## PdCu2Zn8 (Imm2)
r2SCAN results
palladium electric field gradient (Vzz): -2.74 ×10²¹ V/m²
(Vxx − Vyy)/Vzz at the Pd site: 0.58
magnitude of CQ(Pd): 43.8 MHz
maximum palladium nuclear quadrupole resonance (NQR) frequency: 12.4 MHz
copper electric field gradient (Vzz): 1.43 ×10²¹ V/m²
(Vxx − Vyy)/Vzz at the Cu site: 0.82

## Rh6ZnAs4 (P-6m2)
r2SCAN results
zinc electric field gradient (Vzz): 0.98 ×10²¹ V/m²
(Vxx − Vyy)/Vzz at the Zn site: 0.00
magnitude of CQ(Zn): 2.89 MHz
maximum zinc nuclear quadrupole resonance (NQR) frequency: 0.867 MHz